formula, symmetry, system, theory, result, expt.
α-Sn, "Fd-3m, No. 227", at 4 GPa, LDA+SOC, calculated bandgap energy 0.00 eV, "Sn (α (gray tin), Fd-3m) at ambient pressure: band gap = 0.0 eV (zero-gap)"
TiMoVC2, "R3m, No. 160", -, PET-OMat-S (machine-learned potential), polycrystalline shear modulus in the Voigt-Reuss-Hill approximation 116.0 GPa; modulus of elasticity (Hill average) 297.1 GPa; elastic tensor component C11 427.3 GPa; elastic tensor component C12 112.0 GPa; elastic tensor component C13 139.5 GPa; elastic tensor component C33 391.1 GPa, -